Calculated properties

Compound; Space group; Case; Theory; Remark; m_e* [m0]
BaGeTeO6; P-6c2; -; mBJ; -; 0.75
C14H24Ge2; C2/m; -; rVV10; doubtful; 2.19
LaMoN3; P21/m; +2% biaxial strain parallel to (001), zero out-of-plane strain; GAM; -; 1.42
ordered Ga0.5Al0.5P; P-4m2; at 2 gigapascals; GGA-PBEsol; -; 0.38
LaInS3; Cmc21; -; r2SCAN+D3(BJ); -; 0.46
MgGaSbS; R3m; -; r²SCAN; -; 0.29
C8H8BrNO2; P21; -; r2SCAN+D3(BJ); -; 4.14
KMg4PAs2; P4/mmm; at 2 gigapascals; DFT-LDA; -; 0.36
C10H4Cl5NO2S; P-1; -3% uniaxial deformation along [001]; rVV10; -; 3.71
PbZn4Se5; I-4m2; -; r²SCAN; -; 0.52
Ga2Se3S2; Cm; -; rev-vdW-DF2; -; 0.20
anosovite-type Ta3N5; -; +3% uniaxial deformation along [001]; r²SCAN; -; 0.43
In2Ga2SSe3; Pm; -3.6% biaxial strain in the (001) plane, other dimensions held; EV93; doubtful; 0.29
C6H6IN; P21/m; -; HISS; doubtful; 2.49
C14H4S12; P-1; -2% biaxial strain in the (001) plane; DFT-LDA; -; 2.49
C5H8NO3PS; P21/c; -; HSE06+D3; doubtful; 8.35
CO2; Pbcn; at 1.5 gigapascals; r2SCAN+D3(BJ); -; 0.72
Pb3MgS4; P4/mmm; -; r²SCAN; -; 0.17
Sb2SeS2; -; isolated sheet; PBEsol+D3(BJ); -; 0.21
SrPtH4; Immm; +1.12% [001]/[100] shear strain; r2SCAN-L; -; 0.31
HfSn2ZrSe8; P3m1; -; mBEEF; -; 0.49
HgCd3Zn4Te8; R3m; +3.6% [0001]/[1-100] shear strain; r²SCAN; -; 0.08
Sn3N4; Pnma; -; GGA-PBEsol; -; 0.10
chalcopyrite AgAlTe2; -; +3% (100) biaxial strain; HSE; -; 0.14